Crystal & Symmetry & Theory & V_zz at the Rb nucleus [×10²¹ V/m²] & Rb quadrupolar asymmetry parameter η_Q & Magnitude of e²qQ/h at the Rb site [MHz] & Rb NQR frequency ν_NQR (highest line) [MHz] & V_zz at the Be nucleus [×10²¹ V/m²] & Be quadrupolar asymmetry parameter η_Q \\
\hline
triclinic rubidium mercury beryllium bromide Rb₂HgBe₂Br₆ & P1̄ & r2SCAN+rVV10 & 2.17 & 0.31 & 7.01 & 3.56 & -0.29 & 0.98 \\